According to M06-HF, hexagonal GaInO3 ([1-100]–[0001] shear strain: +1.5%) has a calculated energy band gap of 11.35 eV. Experimentally, unstrained GaInO3 (β-Ga2O3 type, C2/m) has a band gap of 3.3 eV (approximate).

According to optB88-vdW, rhombohedral Cd3In4 (R-3m, rhombohedral) (at p = 3 GPa) (remark: doubtful) has a density of states within about 0.2 eV of the Fermi energy of 0.413 states/eV per atom.